Calculated properties

According to HSE06, Al on Hf's site next to Ti on Hf's site in HfO2 (Pca21) (remark: Al_Hf–Ti_Hf(-6) may not be converged) has a metastable transition level above valence band (-5/-6) of 5.96 eV and a metastable transition level below conduction band (-5/-6) of 0.13 eV.